Simulation summary

monoclinic AlNbO4 (space group C2/m) by r2SCAN => εs 11.2; vs experimental value: static permittivity = 12 (ceramic, microwave frequency)
RaAc2PtO5 (space group P4/mbm), at 300 K by r2SCAN => single-grain lattice thermal conductivity κl (a axis, 100 nm grain) 2.2 W m-1 K-1, phonon thermal conductivity in the b direction inside one 100 nm grain 2.2 W m-1 K-1, lattice thermal conductivity along the c axis within a single 100 nm grain 2.1 W m-1 K-1
wolframite-type MnMoO4 (space group P2/c) by HSE06 => optical dielectric constant 5.53, RI 2.35, birefringence magnitude 0.223, sub-bandgap reflectance 0.162, clamped-ion polarisability 9.85 Å³ per formula unit; vs experimental value: MnMoO4 (C2/m): refractive index = 2.11 (mean index, strongly birefringent)
TiSrTeO6 (space group P312, no. 149) by r2SCAN (remark: signs depend on the cell's orientation) => ionic contribution to the clamped EO tensor element r22 -3.32 pm/V, ionic contribution to the clamped EO tensor element r41 0.78 pm/V
distorted rutile MoO2 by r2SCAN => maximum phonon energy 93 meV
Si2TeSe3 (space group Cm, no. 8) by r2SCAN (remark: signs depend on the cell's orientation) => second harmonic generation (SHG) coefficient d33 4.07 pm/V, second harmonic generation (SHG) coefficient d11 3.72 pm/V, second harmonic generation (SHG) coefficient d32 2.27 pm/V, second harmonic generation (SHG) coefficient d13 1.81 pm/V, second harmonic generation (SHG) coefficient d31 0.43 pm/V, second harmonic generation (SHG) coefficient d12 -0.01 pm/V
InPSe3S (space group P1, no. 1) by r2SCAN (remark: signs depend on the cell's orientation) => second harmonic generation (SHG) coefficient d14 -40.1 pm/V, second harmonic generation (SHG) coefficient d31 39.6 pm/V, second harmonic generation (SHG) coefficient d32 -35.3 pm/V, second harmonic generation (SHG) coefficient d13 -14.5 pm/V, second harmonic generation (SHG) coefficient d22 -10.9 pm/V, second harmonic generation (SHG) coefficient d11 -10.7 pm/V
InOBr (space group Pmmn, no. 59), absolute temperature 600 K by r²SCAN+rVV10 => κ_lat (a axis) 3.2 W m-1 K-1